## monoclinic Mg2Sn2GeO8 in C2/m
hybrid DFT (HSE06) results
calculated band-gap energy: 4.12 eV

## orthorhombic BaAu2SnS4 (010) in I222, 3.8 Å film
SevenNet-l3i5 (machine-learned potential) results
γ_surf: 0.10 J m-2

## hexagonal Ni7B3 in P6_3mc, neutral B vacancy (VB), 40-atom cell
DFT-PBEsol results
density of states within about 0.4 eV of the Fermi energy: 0.715 states/eV per atom

## tetragonal Nb2Pd (101) in I4/mcm, 6.0 Å film
DFT (r2SCAN) results
density of states within about 0.2 eV of the Fermi energy: 0.953 states/eV per atom